Computed values

| compound | case | theory | remark | result |
|---|---|---|---|---|
| clean (111) face of In2O3 in the bixbyite structure | etch step Br2(g) → Br (on 1 O) + Br (on 2 In) (Br2 breaking its Br-Br bond), 1.78 nm² cell | transition-state theory on rev-vdW-DF2//r2SCAN+rVV10 | not checked against measurements; a barrierless path may exist; a lower path may exist | log10 of the rate constant of crossing the barrier in s⁻¹ (from the adsorbed state, 25 °C) 8.9; log10 of the rate constant of crossing the barrier in s⁻¹ (from the adsorbed state, 250 °C) 10.4; log10 of the rate constant of crossing the barrier in s⁻¹ (from the adsorbed state, 600 °C) 11.2 |
| a Si dangling bond (backed by two C and one N) with P in place of the Si near the interface of nitrided SiO2 on 4H-SiC(11-20) | 0.7 Å into the 4H-SiC from interface 1 | HSE06 | one site in one model; not checked against measurements | passivation reaction energy (negative if exothermic) exchanging atoms with black P and Si (Fermi level at mid-gap of 4H-SiC) -0.05 eV |